Computed values

compound & symmetry & theory & calculated E$_{g}$ [eV] \\
\hline
rhombohedral CuSiSbS & R3m, rhombohedral & DFT (r2SCAN) & 0.4 \\